Computed values

[r2SCAN with HSE06 band edges] crystalline Al3Hf/a-ZrO2 stack, with 2 interfacial O atoms per nm² (remark: a learned potential made the glass; doubtful): φBp = 4.301 eV
[r2SCAN+rVV10] film of scandium trialuminide (111) [Pm-3m] on samarium(0001) [P63/mmc]: work of interfacial separation = 2.48 J/m2, shortest interatomic distance across the interface = 2.96 Å, Φ(ScAl3) − Φ(Sm) = 1.06 eV
[r2SCAN+rVV10 with HSE06 band edges] Sr-terminated strontium hafnate (010) (orthorhombic perovskite type)–lithium(110) interface: φBn = 1.67 eV
[r2SCAN with HSE06 band edges] InAlP2(001)/WNi4 interface (remark: this method failed its lab check): φBn = 1.08 eV, φBp = 1.15 eV
[r2SCAN] TiSi(101)/Si(001) interface with S substituted for Si, 1.69×10¹⁴ per cm² (remark: a nearly equal site gives another shift; a lone dopant may differ; an idealized interface; this method failed its lab check): E(Si site, interior of Si) − E(main interface site) = 1.92 eV, energy at the substitutional site in the seventh Si atomic layer relative to the main interface site = 1.87 eV, energy for Si-site substitution in the third atomic layer of Si with respect to the main interfacial site = 1.07 eV, substitutional impurity energy in the first atomic plane of silicon, referenced to the principal interfacial site = 0.61 eV, energy with respect to the main interfacial site when replacing silicon in the first atomic layer of TiSi = 0.04 eV, substitutional impurity energy on the silicon site in the second atomic plane of TiSi, referenced to the principal interface site = 0.00 eV
[r2SCAN+rVV10 with HSE06 band edges] silver hexafluoroantimonate (110) [Ia-3] on barium orthovanadate (01-12) [R-3m]: hole barrier from AgSbF6 into Ba3V2O8 = -0.65 eV, electron barrier from Ba3V2O8 into AgSbF6 = -2.66 eV
[a dielectric-dependent hybrid + spin-orbit coupling] lanthanum scandate/LaScxIn1−xO3 (x = 0.25) heterojunction on a (001) NdScO3 substrate (remark: this method failed a lab check: barrier for electrons): electron barrier from LaScO3 into LaSc0.25In0.75O3 = -0.460 eV
[r2SCAN] type-B NiSi2(111)/Si(111) interface with C substituted for Si, 1.95×10¹⁴ per cm² (remark: another sort of site lies lower; a lone dopant may differ; an idealized interface; this method failed its lab check): solute segregation energy ΔE_seg referenced to a bulk-like site in Si = 0.02 eV, E(solute at interface) − E(solute in bulk NiSi2) = -2.16 eV, partitioning energy (bulk NiSi2 minus bulk Si) = 2.18 eV, dopant-induced shift of the electron Schottky barrier = -0.01 eV